r2SCAN+rVV10 run on Pb2SnS3 (Amm2), -1% uniaxial strain along [001] finished: longest Sn bond length in the first coordination shell = 2.527 Å, avg. transverse strain ε_T = 0.102 %
r²SCAN run on Mg₂Pb₂S₂TeSe (Pm, no. 6) (remark: doubtful: two programs disagree under PBEsol) finished: extinction coefficient at 589 nm = 0.025
r²SCAN run on In₂ScB₂N₅ (R3m, no. 160) finished: average volume per atom = 11.4 Å^3/atom
SOGGA run on Fe₂PtAl₃ (P4/mmm, no. 123), +1% strain applied along the [100] axis finished: average volume per atom = 12.3 Å^3/atom
MACE-MPA-0 (machine-learned potential) run on SrGeOSe₂ (P2₁2₁2₁, no. 19) finished: average volume per atom = 25.1 Å^3/atom
rev-vdW-DF2 run on LaNi₂Ga (P6₃/mmc, no. 194) finished: electronic DOS in a window of about ±0.2 eV centered on the Fermi energy = 0.774 states/eV per atom
r²SCAN run on Nb₄Ta₃Mo₂ (P-3m1, no. 164), pressure: 2 GPa finished: unit cell dimension a = 4.628 Å, c-axis lattice parameter = 8.349 Å, calculated density = 11.86 g/cm^3, mean distance to the closest neighbouring atom = 2.756 Å, shortest Nb–neighbor distance in the first coordination shell = 2.763 Å, longest Nb bond length in the first coordination shell = 2.851 Å
AM05 run on MnRhCoGe (F-43m), +2% uniaxial strain along [111] finished: electronic DOS in a window of about ±0.2 eV centered on the Fermi energy = 0.308 states/eV per atom, average electron speed at the Fermi level = 5.394 10⁵ m/s, spin polarization near E_F = 73.58 %, largest single-site spin moment (m_max) = 3.261 μB